Calculated properties

Hg2TeS in P-4m2; HSE06 (remark: doubtful: it includes the strain energy of another functional's geometry); HgTe–HgS mixing energy (F-43m endmembers as reference): 33.20 meV per atom